DFT results

Compound, Space group, Case, Method, Result
tetragonal PtSiSrZn2, I4mm, -, optB88-vdW, "near-Fermi-level density of states (DOS, window half-width ≈ 0.2 eV) 0.355 states/eV per atom"
tetragonal BaGePRu2, I4mm, -, HISS+SOC, "near-Fermi-level density of states (DOS, window half-width ≈ 0.2 eV) 0.278 states/eV per atom"
cubic FeHfIrZn, F-43m, same cell size and shape as TiFeIrZn, DFT-LDA, "near-Fermi-level density of states (DOS, window half-width ≈ 0.2 eV) 1.032 states/eV per atom; avg. Fermi velocity vF 2.566 10⁵ m/s; spin polarisation near the Fermi level -37.39 %; maximum spin magnetic moment on a single atom 0.387 Bohr magnetons"
hexagonal Cu3Ir2Pt, P-6m2, (0001) in-plane biaxial strain of +1.5%, HSE06 hybrid DFT, "near-Fermi-level density of states (DOS, window half-width ≈ 0.2 eV) 0.629 states/eV per atom; E_strained − E_unstrained 10.12 meV/atom; avg. in-plane stress (+ = tension) 7.444 GPa"